DFT (r2SCAN) predicts that Pb substituting for Mg (Pb_Mg) (next to 9 In and 3 Mg) in In₃Mg₄ (P6₃/m) (on 1 of 16 sublattice sites) (remark: doubtful) has an energy of substitution of 0.46 eV.
r2SCAN+rVV10 gives Ag substituting for Mg (Ag_Mg) in MgPdY (P6̄2m) (on 1 of 9 sublattice sites) a N(E) within ~0.4 eV of EF of 0.692 states/eV per atom.
DFT (r2SCAN) gives Ni substituting for Fe (Ni_Fe) in FePt₅ (P6̄2m) (on 1 of 6 sublattice sites) an energy of substitution of 0.99 eV.
DFT (r2SCAN) gives a neutral vacancy on the Te sublattice (v_Te) (site 3 of 4) in Mo₃Te₈V (Pmm2) (24-atom host supercell, chemical potentials taken from the elemental phases) (remark: doubtful: it includes the strain energy of another functional's geometry) a formation energy E_f of 2.08 eV.
evGW0@r2SCAN predicts that Fe substituting for Mg (Fe_Mg) in AlCuMg₂Se₄ (I4̄2m) (on 1 of 8 sublattice sites) has a calculated widest gap in the density of states around EF of 1.292 eV and a calculated HOMO-LUMO energy gap ΔEHL of 1.292 eV.
hybrid DFT (HSE06) gives PtTa(110) surface (P4/nmm) (14.2 Å slab) (remark: doubtful) a N(E) within ~0.2 eV of EF of 0.509 states/eV per atom.
DFT (PBEsol) gives Al₂Pt₃ZnZr₃(010) surface (Amm2) (6.1 Å slab) a calculated bandgap energy of 0.00 eV.
HSEsol gives Zr substituting for Sc (Zr_Sc) (next to 1 Co and 7 Ir) in CoIr₂Sc₃ (P3̄m1) (x_Zr = 5.56%) (remark: doubtful) a total magnetic moment per cell of 3.58 Bohr magnetons.
r2SCAN+SOC predicts that Ta4Al5 (I4/mmm) has a N(E) within ~0.4 eV of EF of 0.369 states/eV per atom.
DFT (r2SCAN) predicts that the (101) surface of RhCo2Ni2Al5 (P4/mmm) (8.4 Å film) (remark: doubtful) has a work function Φ of 4.23 eV.
r2SCAN+D4 gives ordered MgS₀.₈Se₀.₂ (I4/mmm) a calculated widest gap in the density of states around EF of 3.240 eV and a calculated HOMO-LUMO energy gap ΔEHL of 3.240 eV.
EAM (force field) predicts that PtCu2Ni4 (P-1) has a volume of 11.3 Å³ per atom.